DFT results

When monolayer α-In$_{2}$Se$_{3}$ (-2% equibiaxial strain, relaxation seeded with a polar structure, top/bottom metal coordination 6/4) is calculated with r2SCAN+rVV10 (remark: not checked against measurements; another form is lower than the polar one), the valence band maximum relative to the vacuum above (at 0.22 of the way from Γ to M) is -6.570 eV and the conduction band minimum relative to the vacuum above (at Γ) is -5.326 eV. We ran optB86b-vdW on multilayer MoS$_{2}$ (layers: 7, stacking: AbA BcB CaC AbA BcB CaC AbA) (stacking written from the bottom layer up, anion sites capitalized) (remark: not checked against measurements) and found that its valence band maximum relative to the vacuum above is -5.590 eV and its conduction band minimum relative to the vacuum above is -4.778 eV. When the AbA CaC AbA CaC AbA stacking polytype of 5-layer WS$_{2}$ (stacking written from the bottom layer up, anion sites capitalized) is calculated with LDA (remark: not checked against measurements), the valence band maximum relative to the vacuum above is -5.315 eV and the conduction band minimum relative to the vacuum above is -4.351 eV. We ran optB86b-vdW on a parallel bilayer of WSe2 in AbA BcB stacking (under a vertical pressure of 2 GPa, sites lettered from the bottom, anions in capitals) (remark: not checked against measurements) and found that its valence band maximum relative to the vacuum above is -5.088 eV and its conduction band minimum relative to the vacuum above is -3.864 eV.